Simulation summary

halite (sodium chloride) by HSE06 -> computed Eg (direct) 6.567 eV; vs expt.: band gap 9.0 eV (approximate value)
PbCdS2 (#8) by HSE06@PBE -> computed Eg (direct) 1.925 eV
SnS (P63mc) by HSE06 -> computed Eg (direct) 1.232 eV; vs expt.: SnS (orthorhombic, Pnma): smallest direct gap 1.3 eV (approximate)
MgZnGe2O6 (#146), in the MgZnSn2O6 lattice by PBEsol -> computed Eg (direct) 1.577 eV
Pb2TiSnO6 (#25), (001) in-plane biaxial strain of +1%, no out-of-plane cell relaxation by LAK -> computed Eg (direct) 2.536 eV
ordered Sc0.75In0.25N (#65), +2% uniaxial strain parallel to [001] by GW (G₀W₀@PBE) -> computed Eg (direct) 1.652 eV
PbO, sheet, on the lattice of SnO by LDA -> computed Eg (direct) 3.105 eV
19H-silicon carbide (#156), uniaxial strain ∥ [0001]: +4.5%, transverse dimensions constant by PBEsol -> computed Eg (direct) 2.909 eV; vs expt.: unstrained SiC (3C, F-43m): smallest direct gap 6.0 eV (298 K)
In3GaTeSe3 (P3m1) by PBE+D3(BJ) (remark: doubtful: the gap is so narrow that the bands may be crossed or inverted) -> computed Eg (direct) 0.129 eV
BiGaS3 (#161), at a pressure of 0.5 GPa by SCAN -> computed Eg (direct) 1.168 eV
SnSi5C6 (Cm) by GFN1-xTB (tight binding) -> computed Eg (direct) 1.895 eV
Li3SbTe3S (R3m) by GW (G₀W₀@PBEsol) -> computed Eg (direct) 1.284 eV